Computed values

Within DFT (r2SCAN), Zr4Os8Si3B in Pm-3m is found to have a calculated band gap E_g of 0.0 eV.
tetragonal LaYGa2O6 in I41, No. 80 was studied in DFT (r2SCAN), where its ρ equals 5.90 g/cm^3, its energy above the lowest-energy combination of other phases equals 16 meV per atom and its energy of cohesion equals 6.06 eV/atom.